B2BaCdO6Sr in Cm by vdW-DF-C09 -> electron effective mass 0.45 m_0
AsBa2InO6 in Fm-3m by DFT (r2SCAN) -> electron effective mass 0.16 m_0
BeCdSSe in R3m by hybrid DFT (HSE06) -> electron effective mass 0.20 m_0
GaLiO4Zn2 in I-42m by hybrid DFT (HSE06) -> electron effective mass 0.32 m_0
AsBGaSb in Cc by DFT (LDA) (remark: doubtful: the gap is so narrow that the bands may be inverted) -> electron effective mass 0.26 m_0
Al3AsP2 in Pmm2 by HLE17 -> electron effective mass 0.36 m_0
Se2SnSr in R-3m by hybrid DFT (HSE06) -> electron effective mass 0.23 m_0
Li2TeI6 in P-31m by optB88-vdW (remark: doubtful) -> electron effective mass 0.50 m_0
Br4Cl2Rb2Ti in I4/mmm by DFT (r2SCAN) (remark: doubtful) -> electron effective mass 2.08 m_0
Cd4S2SeTe in I-4 by rSCAN -> electron effective mass 0.11 m_0
Li2ZnGeTe4 in I-42m by rev-vdW-DF2 -> electron effective mass 0.20 m_0
AgSSeY in Cmm2 by hybrid DFT (HSE06) -> electron effective mass 0.36 m_0
Al2GaN5Sc2 in R3m by DFT (PBEsol) -> electron effective mass 0.42 m_0
AlAsGa5Sb5 in P3m1 by hybrid DFT (HSE06) -> electron effective mass 0.11 m_0
AlCu2InO16W4 in C2 by mBEEF -> electron effective mass 1.81 m_0
Al2InP3 in Imm2 by DFT (LDA) (remark: doubtful) -> electron effective mass 0.33 m_0
K6F4BrCl in C2/m by mTASK -> electron effective mass 0.71 m_0
GaLi2LuS4 in I-4 by DFT (PBEsol) -> electron effective mass 0.67 m_0
Al2Ga2P3Sb in Amm2 by MVS (remark: doubtful) -> electron effective mass 0.29 m_0
LiOsPbTa in F-43m by DFT (PBEsol) -> electron effective mass 0.47 m_0
AsGa2InP2 in I-4m2 by DFT (PBEsol) -> electron effective mass 0.06 m_0
Ba3S6Y2 in I4/mmm by r2SCAN-L -> electron effective mass 1.04 m_0
Cu4Mg2SiGeS8 in Pm by HISS -> electron effective mass 0.35 m_0
CdCl6Rb2Sr in Fm-3m by AK13 -> electron effective mass 0.75 m_0